| crystal | space group | case | functional | remark | highest-frequency Γ mode without LO–TO splitting [1/cm] |
|---|---|---|---|---|---|
| Sn1 Te1 | Pnma | pressure: 3 GPa | r²SCAN+rVV10 | without LO-TO splitting | 148 |
| Sb2 Se2 Te1 | R-3m | ε_[11-20] = -1%, uniaxial | PET-OMat-S+D3(BJ) (machine-learned potential) | without LO-TO splitting | 180 |